First-principles data

crystal	symmetry	theory	result
K3Tm(PO4)2	P21/m	r2SCAN meta-GGA	P a-axis RMS displacement at 298 K 0.077 Å; rms displacement of P along the b axis at 298 K 0.071 Å; rms displacement of P along c at 298 K 0.069 Å; O a-axis RMS displacement at 298 K 0.107 Å; rms displacement of O along the b axis at 298 K 0.103 Å; rms displacement of O along c at 298 K 0.095 Å
KNaZnP2O7	P21/c	r2SCAN meta-GGA	K a-axis RMS displacement at 298 K 0.184 Å; rms displacement of K along the b axis at 298 K 0.149 Å; rms displacement of K along c at 298 K 0.165 Å; Na a-axis RMS displacement at 298 K 0.115 Å; rms displacement of Na along the b axis at 298 K 0.111 Å; rms displacement of Na along c at 298 K 0.129 Å
potassium zirconate	Pnma	r2SCAN meta-GGA	O a-axis RMS displacement at 298 K 0.110 Å; rms displacement of O along the b axis at 298 K 0.116 Å; rms displacement of O along c at 298 K 0.133 Å
Gd3InO6	R-3	r2SCAN meta-GGA	rms displacement of Gd along c at 298 K 0.070 Å; rms displacement of Gd perpendicular to c at 298 K 0.065 Å; rms displacement of In along c at 298 K 0.069 Å; rms displacement of In perpendicular to c at 298 K 0.065 Å; rms displacement of O along c at 298 K 0.086 Å; rms displacement of O perpendicular to c at 298 K 0.078 Å